Q: What does r2SCAN give for BaPdPO6 (space group P312, #149)?
A: The density is 5.060 g/cm³, the mean distance to the nearest neighbour is 1.840 Å, the lattice constant a is 4.933 Å, the lattice constant c is 5.773 Å and the mean distance from the P site to its 6 nearest neighbours is 1.703 Å.